First-principles data

monoclinic zirconia (space group P2_1/c), H_i center, defect charge +1, concentration 1e20 cm⁻³, carrier-phonon scattering not included
functional: HSE06 (partly with r²SCAN force constants) + T-matrix and Boltzmann transport
remark: the same calculation in r2SCAN missed its lab check on dopants that give free carriers; the defect's scattering is probably a little low; the host's anharmonic force constants fit less well than usual
average inverse phonon lifetime due to defects at 1.5 THz: 0.24 ns⁻¹
average inverse phonon lifetime due to defects at 2 THz: 0.79 ns⁻¹
average inverse phonon lifetime due to defects at 3 THz: 5.8 ns⁻¹
average inverse phonon lifetime due to defects at 4 THz: 18 ns⁻¹
average inverse phonon lifetime due to defects at 6 THz: 37 ns⁻¹
average inverse phonon lifetime due to defects at 8 THz: 45 ns⁻¹

aqueous Si–N hydrolysis of the Si(OH)3-NHSi(OH)3 cluster model of SiN_x with water as the attacking species, associative reaction in pure water with 3 more waters included explicitly
functional: ωB97M-V/C-PCM//B3LYP-D4
remark: this method missed its lab check; ωB97M-V's Si-N barriers are far below those from measured etch rates
largest free energy barrier at 25 °C measured from the reactants or any preceding minimum: 82.6 kJ/mol
common logarithm of the transition-state theory (TST) rate per bond per second in pure water at 25 °C: -1.7

the gas-phase dissociative ionization e⁻ + CF3CF2CHF2 → CHF2CFCF3 + F⁺ + 2 e⁻, parent molecule: 1,1,1,2,2,3,3-heptafluoropropane
functional: PBE0-D3(BJ)//ωB97X-D3(BJ)
thermodynamic threshold energy at 0 K: 22.21 eV

threefold-coordinated C atom on a top-layer Si site (three C neighbors, one dangling bond) near the polar 4H-SiC/SiO2 interface in model 4, 0.9 Å into the 4H-SiC from interface 1, the Si face, (0001), of 4H-SiC against SiO2, total charge 0, reaction: C• + HF → C-F + H
functional: HSE06 + transition-state theory with a kT/h prefactor
remark: one path at one site in one model; not checked against measurements
log10 of the zero-point-energy-corrected forward reaction frequency in Hz (s⁻¹) at 125 °C: -18.1
log10 of the zero-point-energy-corrected forward reaction frequency in Hz (s⁻¹) at 400 °C: -5.2
log10 of the backward rate constant in s⁻¹, including ZPE correction, at 125 °C: 0.7
log10 of the backward rate constant in s⁻¹, including ZPE correction, at 400 °C: 5.9

non-crystalline Si3N4 functionalized with NH2 at 4.3 groups/nm² and NH at 4.3 groups/nm², N atom (bonded to 2 C and Ti; one of 3 alike) of intact adsorbed Ti(NMe2)4, adsorption density 0.86 nm⁻²
functional: HSE06 ΔSCF on r²SCAN+rVV10 geometries
remark: its lab check passed, but had no case like this; one small patch, and a learned potential made the glass; the surface is metastable, as it has a lower form; partly dissociated, with a bond stretched by over 18%; a bond of the surface opens
N 1s core-level binding energy (CLBE, from the surface's pre-adsorption vacuum level, aligned to one measured peak): 402.41 eV
XPS chemical shift of N 1s from the substrate component: 1.34 eV

Hf-substituted beta-Ga2O3 (C2/m, Ga-site fraction 2.5%, dopant concentration 9.5×10²⁰ cm⁻³), dopants: neutral and periodic, site neighbors: 6 O, lattice: undoped r2SCAN, SOC: off
functional: r2SCAN
remark: not checked against measurements
scattering potential of the dopant for conduction electrons (product of cell volume and r.m.s. matrix element, wave vector change 0.67 Å⁻¹, 1.19 eV from the band edge): 16 eV Å³

hydroxylated (-111) surface of monoclinic HfO2, bearing 2.3 terminal and 2.3 bridging OH groups per square nanometre, reaction OH* + MeSO3H → O3SMe* + H2O (surface group's replacement), lateral cell area of 1.31 nm²
functional: ωB97M-V//r²SCAN+rVV10
remark: not checked against measurements; a more strongly bound state lies off this path
energy of adsorption before reaction, with negative values for bound states: -0.95 eV

Ta segregated to the coincidence interface between Mo(110) and TiN(001), substituting at the most open Mo lattice site, areal density one solute per 0.84 nm², 12:10 cell matching, rotation angle 26.2°, TiN in-plane strains of -1.9% and -4.1%
functional: r2SCAN
remark: not checked against measurements; an idealized interface, with no sites tried inside the TiN
segregation energy relative to a substitutional site in bulk Mo (negative = favorable segregation): 0.04 eV

As DB (neighbors: 2 Ga, 1 In) with F added, close to the interface between Al2O3 and In0.5Ga0.5As(110), 0.6 Å into the In0.5Ga0.5As from interface 1, its upper (110) face against Al2O3
functional: HSE06
remark: one site in one model; one charge is only metastable; a lower structure may be missing; the passivant doesn't stay bonded at the defect; the defect moves or rebonds away from this site; this method missed its lab check
Fermi level position above the In0.5Ga0.5As VBM where the stable charge state changes between -1 and -2: -0.06 eV

MoOCl4 adsorbate on a bare silicon (100) substrate, p(2×2) buckled-dimer surface, adsorbed without dissociation, 0.85/nm²
functional: r²SCAN+rVV10
remark: partly dissociated, with a bond stretched by over 18%; at best metastable, as a reacted form is lower in r2SCAN+rVV10
net charge of the adsorbed species by Bader partitioning: -2.40 e
change in vacuum level on adsorption: 0.35 eV
unsigned net spin moment of the adsorbate by Hirshfeld population analysis: 2.83 Bohr magnetons

YAG (Y3Al5O12) (space group Ia-3d), Zn on Al's site, on the 24d site with 4 O neighbours at a mean 1.77 Å
functional: HSE06
d_min(Zn–O), q = +3: 1.78 Å
Δr(Zn) from the lattice site, q = +3: 1.41 Å
d_min(Zn–O), q = +2: 1.78 Å
Δr(Zn) from the lattice site, q = +2: 1.02 Å
d_min(Zn–O), q = -1: 1.93 Å
Δr(Zn) from the lattice site, q = -1: 0.00 Å

hydroxylated (0001) slab of wurtzite ZnO (bridging OH: 5.6 nm⁻²), Mo atom (in ClMoO2; bonded to 2 O and Cl, and to 2 O of the surface) of the adsorbed product of the step O-H* + MoO2Cl2 → O-MoO2Cl* + HCl, adsorption density 0.92 nm⁻²
functional: PBEsol ΔSCF on r²SCAN+rVV10 geometries
remark: its lab check passed, but had no case like this; the slab has an unscreened polarization field; the slab's own field lowers the top's lines by roughly 0.2 eV against the substrate's; its calibration, in a metal, may not carry over; the product may have lower forms; less sure, as electrons probably drifted into a level that the hole pulls down; functionals disagree widely; less sure for a transition metal in a compound
Mo 3d5/2 core-level binding energy (CLBE, from the surface's pre-adsorption vacuum level, aligned to one measured peak): 234.84 eV

aqueous Si-Ge scission with HF2⁻ as the etching species (SiH2(OH)-Ge(SiH3)3 cluster for SiGe), associative pathway, 3 additional explicit waters, etchant concentration 1 mol/L
functional: ωB97M-V/C-PCM//B3LYP-D4
remark: this method missed its lab check; rough, as its top isn't a saddle; ωB97M-V's barriers for Ge and SiGe are far above those from measured etch rates
largest free energy barrier at 25 °C measured from the reactants or any preceding minimum: 72.4 kJ/mol
log₁₀(k_TST/s⁻¹) per bond (25 °C, [etchant] = 1 M): 0.1

rearranged form of hydroxylated hexagonal La2O3(0001), with OH, after replacing 7.5 OH per nm² by Br, reaction OH(surface) + 1/2 Br2(g) → Br(surface) + 1/2 O2(g) + 1/2 H2(g), 1.20 nm² cell
functional: r²SCAN+rVV10
remark: not checked against measurements; a rebuilt layer, which a real surface needn't reach
mean reaction energy between zero coverage and this coverage: 1.14 eV

gas-phase electron-impact dissociative ionization Si2H5(NiPr2) + e⁻ → Si2H5⁺ + NiPr2 + 2e⁻, parent molecule: (diisopropylamino)disilane
functional: CCSD(T)//ωB97X-D3(BJ)
remark: not checked against measurements
thermodynamic threshold energy at 0 K: 11.28 eV

amorphous In-Zn oxide (In:Zn = 1:1), Zn atom (bonded to 3 O; to 4 O without the defect; 3.63 Å from the defect) at an O vacancy holding one H (charge -1; as H on metal; the missing O was bonded to 2 In and 1 Zn; nearest metals In at 1.9 Å, Zn at 2.1 Å, In at 2.2 Å, In at 3.2 Å and Zn at 3.6 Å)
functional: LAK on r²SCAN geometries
remark: such values missed their lab check; a learned potential made the glass; the structure isn't a minimum in HSE06; it may ionize in a larger cell; metals trap two of the electrons, and in HSE06 such forms are almost never as stable as charge +1
⁶⁷Zn quadrupolar coupling constant C_Q: -24.0 MHz

amorphous oxide of In and Ga in the atomic ratio 3:1, O atom (neighbours In at 2.04 Å (which has 6 O), In at 2.07 Å (6 O), In at 2.12 Å (6 O)), undefected host, quenched structure no. 3, broadening width 1 eV, energies corrected to reproduce the experimental peak in ZnO
functional: r²SCAN with half a core hole
remark: such values missed their lab check; a learned potential made the glass
O K-edge absorption onset at a cross section of 0.25 Mb: 531.12 eV
O K-edge XAS intensity-weighted average energy (IWAE, 528–548 eV): 538.58 eV
oxygen K-edge absorption peak energy (1st of 3 peaks): 533.7 eV
energy of the 2nd of 3 maxima in the oxygen K-edge X-ray absorption spectrum: 537.6 eV
oxygen K-edge NEXAFS peak position (3rd peak out of 3): 539.8 eV

gas-phase reaction Ta(SiH3)Cl4 → Ta(SiH3)Cl3 + Cl
functional: a collision-limit estimate on ωB97M(2)//PBE0-D3(BJ)
remark: not checked against measurements
common logarithm of an upper bound on the high-pressure-limit rate constant in s⁻¹ at 200 °C: -24.7
common logarithm of an upper bound on the high-pressure-limit rate constant in s⁻¹ at 300 °C: -17.4
common logarithm of an upper bound on the high-pressure-limit rate constant in s⁻¹ at 400 °C: -12.4

a-In–Ga–Zn–O with cation ratio In:Ga:Zn = 2:1:3, Ga atom (neighbours O at 1.89, 1.90, 2.02 and 2.02 Å; H at 1.68 Å; nearest metal Zn at 2.72 Å; 1.68 Å from the defect) at interstitial H (charge -1; as H on metal; nearest metals Ga at 1.7 Å, Zn at 2.0 Å, Zn at 2.4 Å, Zn at 2.8 Å and Zn at 3.2 Å)
functional: HSE06 on r²SCAN geometries
remark: such values missed their lab check; a learned potential made the glass; usually not the lowest form at this charge
⁷¹Ga QCC (C_Q): 26.6 MHz
asymmetry parameter of the nuclear quadrupole interaction: 0.39

amorphous Ga2O3, O atom (bonded to 3 Ga at 1.85 to 1.95 Å), undefected host, quenched structure no. 4
functional: r²SCAN with semicore states
remark: such values missed their lab check; a learned potential made the glass
¹⁷O NMR quadrupolar coupling parameter C_Q: 4.74 MHz

an isolated pair of neutral Zn and Ag atoms, lowest electronic state found, spin-unrestricted
functional: scalar-relativistic ωB97M-V
remark: unlike r2SCAN's
net unpaired electron count at an internuclear distance of 0.5 Å: 1

clean (111) surface of copper, Cl atom (in Al2Cl5; bonded to 2 Al) of reacted Al2Cl6 (split into Al2Cl5 (on Cu) and Cl (on Cu)), adsorption density 1.14 nm⁻²
functional: PBEsol ΔSCF on r²SCAN+rVV10 geometries
remark: its lab check passed, but had no case like this; other products may be lower
Cl 2p3/2 core-level binding energy (CLBE, Fermi-level reference, aligned to one measured peak): 199.74 eV

NiCl2 (10-14), reaction Ni(CNCH3)* + CNCH3(g) → Ni(CNCH3)2* at a top Ni atom (originally bonded to 5 Cl), A = 1.44 nm² per surface cell
functional: rev-vdW-DF2//r²SCAN+rVV10
remark: not checked against measurements
reaction energy of the ligand's uptake: -0.72 eV

single Sb-for-Ni substitution 0.2 Å under the mixed Al–Ni termination of NiAl(110), Sb displaced from the lattice site after relaxation
functional: BEEF-vdW on rescaled rev-vdW-DF2 geometries
remark: the same calculation in rev-vdW-DF2 missed its lab check on pure metals
substitutional formation energy E_f (μ_Sb from gaseous SbH3 minus 3/2 H2, μ_Ni from ferromagnetic solid Ni): -1.19 eV
segregation energy relative to the equivalent site 4.2 Å below the surface (negative if this site is favored): -3.94 eV

cyclo[CH(SiI)CHCHCHCH]* → cyclo[CH(Si)CHCHCHCH]* + I* on the Si-terminated (110) surface of Mo3Si
functional: RPBE//rev-vdW-DF2
remark: not checked against measurements
ΔE of reaction with adsorbates at infinite separation: -0.36 eV

bare α-Al2O3(0001), ordered monolayer of the amine C8H19N (R-NH2 → RNH2*, R = octyl), 2.56 molecules per nm², 1 per cell
functional: BEEF-vdW on rev-vdW-DF2 geometries
remark: this kind of calculation missed its lab check; such changes were mostly too negative
work function shift ΔΦ on coating (vacuum-level step, excluding band bending): -1.83 eV

tungsten replacing one host atom in the outermost plane of the platinum (111) surface
functional: r²SCAN+rVV10 on rescaled rev-vdW-DF2 geometries
remark: the same calculation in rev-vdW-DF2 missed its lab check on pure metals; reference state: run without spin, though it may be magnetic
segregation energy relative to the equivalent site 4.6 Å below the surface (negative if this site is favored): 1.14 eV

CHNCHC adsorbed on the Co/Si termination of CoSi(100)
functional: optB88-vdW//rev-vdW-DF2
remark: the same calculation in rev-vdW-DF2 missed its lab check
formation energy (gas-phase references: CH4, NH3, H2): 4.44 eV

amorphous InGaZnO4 with 6.9 OH per nm², reaction aniline → NHPh* + H* (by N-H scission), 1.16 nm² cell, gas at 10 Pa
functional: transition-state theory on ωB97M-V//r²SCAN+rVV10
remark: r2SCAN+rVV10 missed its lab check on sticking probabilities; one patch of a glass that a learned potential made; the slab has a lower form; with estimated vibrations
Arrhenius Ea of the reaction from the adsorbed state at 250 °C: 0.56 eV
log10 k_fwd (k_fwd in s⁻¹, adsorbed reactant) at 250 °C: 7.9
log10(k_−1/s⁻¹) for the reverse step at 250 °C: 6.3
log10 of forward reaction events per site per second at 250 °C, disregarding the reverse reaction: 4.3

rhombohedral intermetallic Rb4Au7Sn2 (space group R-3m), geometry optimized at the r²SCAN level
functional: r²SCAN + SOC + Boltzmann transport with a constant mean free path
remark: the same calculation in r2SCAN missed its lab check
Hall carrier density at 295 K from the absolute value of the average Hall coefficient: 0.456 ×10²² cm⁻³
Hall mobility per nanometre of carrier mean free path (T = 295 K): 2.86 cm2/V·s

gas-phase dissociative ionization e⁻ + RuMeF → RuMe + F⁺ + 2 e⁻
functional: PBE0-D3(BJ)//ωB97X-D3(BJ)
remark: not checked against measurements
thermodynamic threshold energy at 0 K: 21.92 eV

a-In–Ga–Zn–O with cation ratio In:Ga:Zn = 1:3:6, O atom (bonded to 2 In and 2 Zn; 3.89 Å from the defect) at an O vacancy (charge 0; the missing O was bonded to 1 Ga and 3 Zn; nearest metals Zn at 1.5 Å, Zn at 1.6 Å, Zn at 1.9 Å, Ga at 2.6 Å and Zn at 3.1 Å)
functional: LAK on r²SCAN geometries
remark: such values missed their lab check; a learned potential made the glass; includes a lasting rearrangement of the glass
¹⁷O NMR quadrupolar coupling parameter C_Q: 2.78 MHz